Calculated properties

Crystal  Space group  Case  Functional  Result
Ga2Al2AsSb3  Pmm2, No. 25  -  CAM-B3LYP  calculated largest spacing between adjacent energy levels near the Fermi level 3.094 eV; calculated E_gap (HOMO-LUMO) 3.094 eV
Sr2Ca3Zn2  P-1, No. 2  -  DFT (r2SCAN)  DOS near EF (about ±0.4 eV) 1.074 states/eV per atom
strontium dioxide (SrO2)  Immm, No. 71  (100) facet, 18.9 Å thin film  optB88-vdW  EA 1.59 eV
Mg2SeS  P-4m2, No. 115  -  PET-OMat-S (machine-learned potential)  Debye temperature ΘD from the average sound velocity 289.9 K